First-principles data

| Compound | System | Functional | Remark | Result |
|---|---|---|---|---|
| low-density non-crystalline InGaZnO4 (mass density 5.24 g/cm³) | Ga atom (neighbours O at 1.85, 1.85, 1.86 and 1.93 Å; nearest metal Ga at 3.02 Å; 2.45 Å from the defect) at interstitial H (charge +1; as a hydroxyl; nearest metals Ga at 2.5 Å, Zn at 2.7 Å, In at 2.9 Å, Ga at 3.0 Å and In at 3.0 Å) | LAK on r2SCAN geometries | such values missed their lab check; a learned potential made the glass | NQCC C_Q for Ga-71 21.1 MHz; electric field gradient asymmetry parameter 0.46 |
| gaseous Re(OH)2 | name: dihydroxorhenium | ωB97M-V//ωB97X-D3(BJ) | not checked against measurements; a ground state's spin is unsure | adiabatic IE 7.64 eV; EA (vertical) 0.48 eV |